{"compound": "InAl3P4", "space_group": "P-43m", "system": "Er dopant on an In site, ordered phase of the alloy", "method": "HSE06", "distance from the Er atom to its nearest neighbour, P (charge 0) [Å]": 2.63, "displacement of the Er atom from the lattice site (charge 0) [Å]": 0.02}
{"compound": "substitutionally Ce-doped MgZnO2 (Pmc21, 12.5% of Zn sites, 2.6×10²¹ cm⁻³)", "system": "ordered alloy, periodic dopants in charge state q = 0, undoped lattice parameters from r2SCAN, w/o SOC", "method": "LAK on r2SCAN geometries", "remark": "the same calculation in HSE06 missed its lab check", "optical effective mass along a (undoped host with as many electrons in rigid bands) [m_e]": 0.587, "optical effective mass along b (undoped host with as many electrons in rigid bands) [m_e]": 0.606, "optical effective mass along c (undoped host with as many electrons in rigid bands) [m_e]": 0.596}
{"compound": "Cl_O defect in amorphous InGaZnO4 with a low mass density of 5.24 g cm⁻³", "system": "Fermi level at the conduction-band minimum, relative to ½Cl2 and ½O2", "method": "HSE06 (relaxed in HSE06)", "remark": "a learned potential made the glass; not checked against measurements", "standard deviation over sites of the formation energy (charge +1) [eV]": 0.26}
{"compound": "α-quartz SiO2", "space_group": "P3_221", "system": "Zr dopant on a Si site next to a P dopant on a Si site, charge 0, spin 1/2, about C1 symmetry, nucleus: O with 1 Si at 1.63 Å, 1 P at 1.73 Å and 1 Zr at 2.76 Å, 1.73 Å from the atom with the most spin", "method": "DD-PBE0 on HSE06 geometries", "remark": "this charge is never the stable one", "isotropic ¹⁷O hyperfine coupling a [MHz]": -159, "axial ¹⁷O hyperfine coupling b (A∥ = a + 2b) [MHz]": -28.0, "quadrupole coupling eQVzz/h of ¹⁷O [MHz]": -5.94, "net spin on the atom (in its Voronoi cell) [electrons]": 0.173}
{"compound": "the product complex of the gas-phase protolysis Ru(dmpd)2 + CH3OH → Ru(CH3O)(dmpd) + Hdmpd", "system": "singlet; Hdmpd: 2,4-dimethyl-1,3-pentadiene, dmpd: 2,4-dimethylpentadienyl", "method": "PW6B95-D3(BJ)//ωB97X-D3(BJ)", "remark": "not checked against measurements", "enthalpy at 298 K relative to the separated reactants [kJ/mol]": 45.4}
{"compound": "aqueous species Cd(C2H7NO)(OH)(H2O)4⁺", "system": "octahedral, singlet, ligand bound by 1 amine N, protonated at alcohol O; ligand, in any protonation state: ethanolamine", "method": "ωB97M-V/SMD//B3LYP-D4 with no outer waters", "Wiberg bond order from Cd to the ligand's amine N": 0.17, "Wiberg bond order from Cd to hydroxide": 0.19, "lowest Wiberg bond order from Cd to water": 0.08, "highest Wiberg bond order from Cd to water": 0.09}
{"compound": "Pca2_1 ZrO2 (101) slab in vacuum (8 cation layers)", "system": "polar axis along c, 3 H2O adsorbed on each surface per 37 Å² cell", "method": "r2SCAN+rVV10", "remark": "not checked against measurements; the bare film is only metastable; it may have no barrier to the lower form; sensitive to the arrangement of H; only metastable", "change in ionisation energy from the bare film (from the bulk band edge, mean of both faces) [eV]": -0.46}
{"compound": "clean Ta(110)", "system": "C atom (bonded to 3 H and Si; one of 3 alike) of intact adsorbed SiMe3(NMe2), at a coverage of 0.81/nm²", "method": "PBEsol ΔSCF on r2SCAN+rVV10 geometries", "remark": "not checked against measurements; the hole is probably overscreened in this small cell; a charge-transfer final state, so the main line may lie higher", "core-level C 1s binding-energy shift (relative to C bonded to 3 H and Si in gaseous SiMe3(NMe2), after adding the adsorbate-free surface's work function) [eV]": 0.37}
{"compound": "GaAl7N8", "space_group": "Cm", "system": "Li dopant on a Ga site, ordered phase of the alloy", "method": "r2SCAN with HSE06 band edges", "remark": "a further charge may be stable", "highest stable charge [e]": 0.00, "lowest stable charge [e]": -2}
{"compound": "ring adsorbate cyclo[CH(SiH3)CHCHCHCH] on MoSi2(110), tetragonal, Mo/Si-terminated", "method": "rev-vdW-DF2", "remark": "this method missed its lab check on binding energies; some starts fell apart, so it may be short-lived", "harmonic free energy of adsorption at 10 Pa (200 °C) [eV]": -0.99, "harmonic free energy of adsorption at 10 Pa (300 °C) [eV]": -0.67, "harmonic free energy of adsorption at 10 Pa (400 °C) [eV]": -0.36}
{"compound": "monoclinic HfO2", "system": "Lu dopant on a Hf site next to a La dopant on a Hf site, charge -1, spin 1/2, about C1 symmetry, nucleus: Hf with 7 O at 2.03 to 2.30 Å, 3.97 Å from the atom with the most spin", "method": "HSE06", "remark": "this charge is never the stable one; the isotropic part lacks core polarization", "isotropic ¹⁷⁷Hf hyperfine coupling a [MHz]": 6.62, "axial ¹⁷⁷Hf hyperfine coupling b (A∥ = a + 2b) [MHz]": 3.13}
{"compound": "I/Au(100) with 11.9 I atoms nm⁻² adsorbed on the originally clean surface", "system": "removal of one surface atom as AuI3(g), lateral cell area of 1.34 nm²", "method": "RPBE//r2SCAN+rVV10", "remark": "not checked against measurements; a lower structure may exist; a rebuilt layer, which a real surface needn't reach; an upper bound", "removal energy (at the easiest site found, with any ligands taken from the surface) [eV]": 0.58}
{"compound": "HCOOH* → HCOO* + H* on EtCp-precovered Ir(111) (1.9 EtCp/nm²)", "system": "simulation cell of 1.61 nm² in the surface plane", "method": "r2SCAN+rVV10//rev-vdW-DF2", "remark": "not checked against measurements", "reaction energy (each species adsorbed separately) [eV]": -0.76}
{"compound": "amorphous In-Ga oxide (In:Ga = 1:2)", "system": "Ga atom (with a share of the trapped electrons; neighbours O at 1.88, 1.90 and 1.92 Å; nearest metal In at 2.60 Å; 2.47 Å from the defect) at interstitial H (charge -1; as a hydroxyl; nearest metals Ga at 2.5 Å, Ga at 2.6 Å, In at 2.8 Å, In at 3.0 Å and In at 3.1 Å)", "method": "LAK ΔSCF on r2SCAN geometries", "remark": "not checked against measurements; a learned potential made the glass; metals trap two of the electrons, and in HSE06 such forms are almost never as stable as charge +1; includes a lasting rearrangement of the glass; without the cell's charged background, about 0.2 eV higher per unit of positive charge", "core-level Ga 2p binding-energy shift (relative to its element's mean in the defect-free film) [eV]": -0.04}
{"compound": "Sn–O bond cleavage in Sn(OH)-OSnOH (a cluster model of SnO) by HCl in aqueous solution", "system": "route starting with metal binding of the new group, in 1 M pre-associated etchant with 3 extra explicit solvent waters", "method": "PBE0-D3(BJ)/SMD//B3LYP-D4", "remark": "this method missed its lab check; includes the metal's uptake of water; the metal may hold too few waters; forms with a further bridge, which can be much lower, were left out", "Gibbs energy of the reactant complex relative to the separated reactants (25 °C) [kJ/mol]": -117.2, "Gibbs energy of the first transition state relative to the separated reactants (Sn-Cl forms, Sn-O breaks and H transfer, 25 °C) [kJ/mol]": -110.5, "Gibbs energy of the intermediate relative to the separated reactants (with the bond whole and a new group other than water on the metal, 25 °C) [kJ/mol]": -124.1, "Gibbs energy of the product complex relative to the separated reactants (25 °C) [kJ/mol]": -110.0}
{"compound": "the gas-phase protolysis W(NH2)2F4 + NH3 → W(NH2)3F3 + HF", "method": "ωB97M-V//ωB97X-D3(BJ)", "Eckart tunneling factor at the highest transition state (100 °C)": 1, "Eckart tunneling factor at the highest transition state (200 °C)": 1, "Eckart tunneling factor at the highest transition state (300 °C)": 1, "Eckart tunneling factor at the highest transition state (400 °C)": 1}